compound; system; method; remark; result
W-terminated WC(0001), bare; reaction HfCp(NMe2)3 → Hf(C5H5)(NMe2)2* + NMe2* (HfCp(NMe2)3 = (cyclopentadienyl)tris(dimethylamido)hafnium), lateral cell area: 0.88 nm²; r2SCAN+rVV10; not checked against measurements; reaction energy from the separated reactants to the adsorbed products -2.89 eV
clean W(110) surface; "HfCl4 adsorbed on a full inhibitor layer of phenylphosphonic acid (bound by PhPO3H2 → PC6H6O3* + ½ H2; 2.0 per nm²), lateral cell area: 1.48 nm²"; transition-state theory on rev-vdW-DF2//r2SCAN+rVV10; "not checked against measurements; with estimated vibrations"; "Arrhenius activation energy E_a,des for desorption of the intact molecule, T = 250 °C 1.08 eV; common logarithm of k_des in s⁻¹ for the molecularly adsorbed species leaving intact at 150 °C 5.4; common logarithm of k_des in s⁻¹ for the molecularly adsorbed species leaving intact at 250 °C 7.9; common logarithm of k_des in s⁻¹ for the molecularly adsorbed species leaving intact at 350 °C 9.5"
bare TiN(100) surface; "reaction MoO2Cl2 → MoO2Cl2* (between the inhibitors) at a full inhibitor layer of 2,2,6,6-tetramethyl-3,5-heptanedione (enol) (bound by Hthd → C11H19O2* + ½ H2; 1.7 per nm²), 1.78 nm² supercell, gas pressure 10 Pa"; transition-state theory on r2SCAN+rVV10; "not checked against measurements; from a constrained structure, not a true saddle; its electronic state is in doubt; the adsorbed precursor is ionized, so this holds only at about one per cell; the top may be a constrained point on the way into the layer; with estimated vibrations"; "lg(A/s⁻¹) for the forward reaction of the adsorbed reactant, T = 400 °C 12.2; log10 of the rate constant from the adsorbed state in s⁻¹ at 400 °C 10.2"
bare Ru(0001); "tris(acetylacetonato)rhodium adsorbed on a full inhibitor layer of (dimethylamino)trimethylsilane (bound by SiMe3(NMe2) → SiC5H14N* + ½ H2; 1.9 per nm²), less one molecule per cell,, 1.57 nm² cell, gas at 10 Pa"; transition-state theory on rev-vdW-DF2//r2SCAN+rVV10; "not checked against measurements; with estimated vibrations"; base-10 logarithm of the equilibrium fractional coverage of the intact adsorbate at 250 °C, without reactions -3.2
clean Cu(111) surface; "reaction HfCp2Me2 → HfC11H13* + CH3* (HfCp2Me2 = bis(cyclopentadienyl)dimethylhafnium) at a full inhibitor layer of 3-hexyne (bound by hexyne → C6H9* + ½ H2; 2.7 per nm²), 1.48 nm² supercell, gas pressure 10 Pa"; transition-state theory on rev-vdW-DF2//r2SCAN+rVV10; "not checked against measurements; a higher saddle may lie on the way; a surface atom is drawn up, over an unknown barrier; an unconfirmed saddle; with estimated vibrations"; log10 of the rate constant from the adsorbed state in s⁻¹ at 250 °C -23.8
Si0.5Ge0.5(100) with Si–Ge dimers each carrying OH on the Si and H on the Ge, the OH alternating sides along the row; "HfCl4 adsorbed on a full inhibitor layer of (dimethylamino)trimethylsilane (bound by SiMe3(NMe2) + H* → SiC3H9* + C2H7N; 3.3 per nm²), less one molecule per cell,, lateral cell area: 1.22 nm²"; r2SCAN+rVV10; one random arrangement of the alloy; "nearest-neighbor distance from the molecule's Hf to surface O 2.26 angstrom; z(Hf, precursor) − z(top heavy atom, undisturbed layer) -0.8 angstrom"
OH-terminated amorphous Al2O3 (7.2 OH nm⁻²); "reaction SiMe2(NMe2)2 → SiMe2(NMe2)* + NMe2* (with one of the surface's OH pulled off it and onto the Si in the product's settled form, so that the unit has no bond to the surface; SiMe2(NMe2)2 = bis(dimethylamino)dimethylsilane), 1.11 nm² supercell, gas pressure 10 Pa"; transition-state theory on ωB97M-V//r2SCAN+rVV10; "r2SCAN+rVV10 missed its lab check on sticking probabilities; one patch of a glass that a learned potential made; other bonds change too; the saddle covers only part of the step; the slab has a lower form; with estimated vibrations"; log10 of the rate constant from the adsorbed state in s⁻¹ at 250 °C -5.1
OH-terminated amorphous HfO2 (6.7 OH nm⁻²); "diethylzinc adsorbed on a full inhibitor layer of (dimethylamino)trimethylsilane (bound by SiMe3(NMe2) + H* → SiC3H9* + C2H7N; 2.5 per nm²), less one molecule per cell,, 1.19 nm² supercell, gas pressure 10 Pa"; transition-state theory on rev-vdW-DF2//r2SCAN+rVV10; "not checked against measurements; one patch of a glass that a learned potential made; with estimated vibrations"; base-10 logarithm of the equilibrium fractional coverage of the intact adsorbate at 250 °C, without reactions -6.8